Calculated properties

We ran MS-PBEl on tetragonal ScAgF4 (No. 123) (remark: doubtful) and found that its directionally averaged hole effective mass (harmonic mean) is 4.712 m₀. When monoclinic Sn2Ge3 (No. 12) is calculated with PBEsol, the volume is 27.3 Å³/atom. We ran PBEsol on CoGeSi (P21/m) and found that its bulk modulus is 153 GPa. When tetragonal AgCuPS4 (No. 82) is calculated with HSE06, the volume is 22.1 Å³/atom. We ran PBEsol on tetragonal HfZrGe2As2 (No. 99) and found that its volume is 18.2 Å³/atom. We ran rev-vdW-DF2 on 1T-PdTe2 (-2% uniaxial strain parallel to [11-20]) and found that its wavenumber of the lowest-lying optical phonon at the Brillouin zone centre (negative if imaginary) is 77.90 cm⁻¹. We ran SevenNet-l3i5 (machine-learned potential) on rhombohedral LuScO2 (No. 166) and found that its ΔEf is -2.95 eV per atom. We ran PBEsol on orthorhombic Gd2MnNi2 (No. 71) and found that its ρ_calc is 9.125 g/cm^3, its average nearest-neighbor distance ⟨dNN⟩ is 2.597 angstrom, its cell length a is 4.086 angstrom, its b-axis length is 5.148 angstrom, its c-axis lattice parameter is 8.423 angstrom and its average nearest-neighbor distance at the 10-coordinate Ni site is 2.743 angstrom.